First-principles data

formula; case; method; remark; result
isolated slab with 6 metal-atom layers built from bulk P21/c HfO2 in the (111) orientation; bare, doped with 2 N for O and 1 O vacancy per 49 Å² cell, dopants in the outermost cation layer; PBEsol on r2SCAN+rVV10 geometries; not checked against measurements; "solution energy (taking up NH3 and giving off H2O) 2.450 eV per N; change on doping in the vacuum-level step (face near the dopants minus far face) -0.66 eV"
isolated TiO2(101) slab of 6 cation layers cleaved from bulk anatase (I41/amd); 2×1 cell, bare, doped with 1 N for O and 1 F for O per 39 Å² cell, dopants in the middle layers; one-shot HSE06 on r2SCAN+rVV10 orbitals and geometries; not checked against measurements; solution energy (taking up HF and NH3 and giving off H2O) 1.429 eV per N